Calculated properties

Within PET-OMat-S (machine-learned potential), hexagonal TaB2 in P6_3/mmc, no. 194 is found to have a formation enthalpy of -0.60 eV per atom. Measurements on TaB2 (hexagonal, P6/mmm) find a formation enthalpy of -209.3 kJ/mol.
hexagonal SnGaTi4N2 in P-6m2, no. 187 was studied in HSE06 (remark: doubtful: it includes the strain energy of another functional's geometry), where its formation enthalpy equals -1.20 eV per atom.
Within LDA, trigonal GaIn2Sb3 in P3m1, no. 156 is found to have a formation enthalpy of -0.08 eV per atom.
hexagonal AlNi2 in P-62m, no. 189 was studied in r2SCAN, where its formation enthalpy equals -0.40 eV per atom.
monoclinic PbSn2Si5 in Cm, no. 8 was studied in HSE06, where its formation enthalpy equals 0.20 eV per atom.
orthorhombic Zn3Pd3Mg5Lu in Imm2, no. 44 was studied in vdW-DF-cx (remark: doubtful: it includes the strain energy of another functional's geometry), where its formation enthalpy equals -0.42 eV per atom.
Within PBEsol, A15 Ta3Si in Pm-3n is found to have a formation enthalpy of -0.31 eV per atom. Measurements on Ta3Si (P42/n) find a formation enthalpy of -154 kJ/mol, or -0.399 eV/atom (298 K).
tetragonal Ru4Ti4C3N in I4mm, no. 107 was studied in LDA (remark: doubtful: it includes the strain energy of another functional's geometry), where its formation enthalpy equals -0.75 eV per atom.